At the r2SCAN meta-GGA level, Mn₂Fe₃Ga₃ in Pmmm shows a total magnetic moment per atom of 0.0 μB per atom.
At the r2SCAN+rVV10 level, La5TcSn2 in Ibam shows a weighted surface energy γ̄ (Wulff shape) of 0.95 J/m2, a largest {hkl} Wulff area fraction of 32 %, a Wulff shape flatness of 1.005, an elongation of the Wulff shape of 1.03, a sphericity Ψ of the equilibrium particle shape of 0.96 and a formation energy of a 5 nm nanoparticle of -0.342 eV atom⁻¹.